DFT results

According to GGA-PBEsol, the band of the antisymmetric C-H stretch of CH3 bonded to N (the lower in wavenumber of 2 such; 6 modes per cell) at the reacting site after the step O-Mo(NMe2)3* → O-MoH(NMe2)2* + MeN=CH2 (earlier: Mo(NMe2)4 binds at O-H and loses NMe2 as HNMe2) on hydroxylated α-cristobalite SiO2(101) (single silanols, 4.9 OH/nm²) (1.6 nm² surface cell) (remark: the product may have lower forms) has a mean length of the bonds involved in the stretch of 1.107 angstrom.